With rev-vdW-DF2, we obtain for the band of the Hf-O stretch of O bonded to Hf and Ti (mixed with the Hf-O stretch of OH bonded to Hf; one mode per cell) at the reacting site after the step Hf-O-H* + Ti(OMe)4 → Hf-O-Ti(OMe)3* + MeOH (earlier: HfCl4 binds at O-H and loses Cl as HCl, then H2O replaces the grafted group's Cl with OH, releasing HCl (three times)) on hydroxylated α-cristobalite SiO2(101) (single silanols, 4.9 OH/nm²) (1.6 nm² surface cell) (remark: such values missed their lab check in r2SCAN+rVV10; the product may have lower forms; less sure, as it couples to atoms that were held) a harmonic frequency of 470 cm⁻¹.